First-principles data

Q: What does HSE06 ΔSCF on r2SCAN geometries give for an In antisite on the Zn site (In_Zn) in InGaZnO₄ in P2/m (Ga and Zn ordered in rows, charge +1, atom: In with 5 O at 2.05 to 2.25 Å, part of the defect) (remark: such values missed their lab check, which had only other elements)?
A: The In 3d binding energy minus its site-averaged value in the defect-free lattice is 0.74 eV.